the insertion of N(NH2) into H3Ge-PH2 was studied in MP2 (PySCF), where its binding energy of the complex equals 18.65 kJ/mol, its insertion barrier equals -18.34 kJ/mol and its reaction energy equals -194.79 kJ/mol.
the AlBr + H₃Si–Cl insertion reaction was studied in OrbMol (a learned potential, on PBE0 structures), where its binding energy of the complex equals 16.17 kJ/mol, its insertion barrier equals 72.28 kJ/mol and its reaction energy equals -124.87 kJ/mol.
Within OrbMol (a learned potential, on PBE0 structures), the insertion of SiH(SiH3) into H3Si-PH2 is found to have a binding energy of the complex of 105.62 kJ/mol, an insertion barrier of -14.44 kJ/mol and a reaction energy of -225.00 kJ/mol.
Within CCSD(T) at the basis limit, the formation of H₃Si–SiCl(SiH₃)–NH₂ from SiCl(SiH₃) and H₃Si–NH₂ by insertion is found to have a binding energy of the complex of 91.05 kJ/mol, an insertion barrier of -31.58 kJ/mol and a reaction energy of -206.72 kJ/mol.